Calculated properties

Be11CP6 (space group R3); r2SCAN+rVV10; density: 2.27 g/cm³; energy above competing phases: 76 meV/atom; cohesive energy: 4.23 eV/atom
Hf2CuAuGa2 (space group P-4m2); PBE; density: 10.92 g/cm³; energy above competing phases: 73 meV/atom; cohesive energy: 4.49 eV/atom; states at Fermi level: 0.072 per eV per atom
CdPdO3 (space group R-3); r2SCAN; density: 7.27 g/cm³; energy above competing phases: 42 meV/atom; cohesive energy: 3.55 eV/atom
KCa2Sb2 (space group I4/mmm); r2SCAN; density: 3.22 g/cm³; energy above competing phases: 201 meV/atom; cohesive energy: 2.86 eV/atom
Cs3Fe3O2Cl8 (space group Imm2); r2SCAN+U; density: 2.47 g/cm³
Li11Ni5O16 (space group Cm); r2SCAN+U; density: 4.07 g/cm³; energy above competing phases: 73 meV/atom
Ni21Ga2B6 (space group Fm-3m); r2SCAN; density: 8.56 g/cm³; energy above competing phases: -9 meV/atom; cohesive energy: 5.13 eV/atom; states at Fermi level: 0.53 per eV per atom
LaLu2BiO6 (space group Pmc2_1); r2SCAN; density: 9.06 g/cm³; cohesive energy: 6.36 eV/atom